DFT results

the reaction CH2CHC* → CHCHC* + H* on Rh(100) | rev-vdW-DF2 | C-H distance in the transition state (breaking bond) 1.55 Å | magnitude of the transition state's imaginary frequency (rigid slab) 793 cm-1 | net Bader charge on the adsorbate in the transition state -0.39 e | zero-point correction to the forward barrier -0.14 eV